| compound | space group | case | theory | remark | result |
|---|---|---|---|---|---|
| Zn2Ga2Al3 | No. 12 | (100)-oriented surface, film 17.1 angstroms in thickness | r2SCAN+SOC | - | mean density of states in a window of roughly ±0.2 eV centred on EF 0.335 states/eV per atom |
| Ti4IrCu | - | (110)-oriented film, ≈8 Å thick, Cu → Li substitution at the outermost Cu sites | r2SCAN meta-GGA | - | mean density of states in a window of roughly ±0.2 eV centred on EF 0.803 states/eV per atom; spin polarization near the Fermi level 10.45 %; highest spin moment of any atom 1.147 μ_B |
| Y2Mo2Ge2C | No. 12 | (100)-oriented surface, film 4.6 angstroms in thickness | HSE06 hybrid DFT | - | mean density of states in a window of roughly ±0.2 eV centred on EF 0.339 states/eV per atom |
| RuPdGa2 | Fm-3m | (110) surface, 6.4 Å film | HSE06 hybrid DFT | doubtful | mean density of states in a window of roughly ±0.2 eV centred on EF 0.347 states/eV per atom |